First-principles data

Compound  Symmetry  Case  Method  Remark  Result
InP  F-43m  ordered alloy with C on 1 of 8 P sites, neutral In8P7C cell of symmetry F-43m, in shear on (111) along [11-2], other stresses relaxed  r2SCAN meta-GGA  -  strain normal to the shear plane at 38.5% shear strain -2.1 %
non-crystalline Ga-Zn oxide of metal composition Ga:Zn = 5:1  -  Ga atom (with a share of the trapped electrons; neighbours O at 1.91, 1.92 and 1.98 Å; nearest metal Ga at 2.60 Å; 1.38 Å from the defect) at an O vacancy (charge 0; the missing O was bonded to 3 Ga; nearest metals Ga at 1.4 Å, Ga at 1.6 Å, Ga at 2.0 Å, Ga at 2.8 Å and Zn at 3.1 Å)  r2SCAN ΔSCF  not checked against measurements; a learned potential made the glass  E<sub>B</sub>(Ga 2p) − ⟨E<sub>B</sub>(Ga 2p, defect-free film)⟩ -0.56 eV